Calculated properties

crystal & system & functional & c-axis spontaneous polarization, half the polarization change on switching [μC/cm²] & mean anion displacement relative to the cations [Å] & path-averaged dynamical charge of the anion [e] \\
\hline
boron-doped wurtzite GaN (16.7% of cation sites) & (0001) layer under equibiaxial strain of -2%, one Ga$_{40}$B$_8$N$_{48}$ special quasi-random cell, domain-wall-free polarity inversion through the h-BN-like layered structure & r2SCAN+rVV10 & 149.4 & 1.284 & -2.90 \\